DFT results

AlPS3Se [P1], +1.6% biaxial strain in the (001) plane, other dimensions held / r2SCAN / strain energy: 1.780 meV/atom / average in-plane stress (σ_xx + σ_yy)/2 (tensile > 0): 0.717 GPa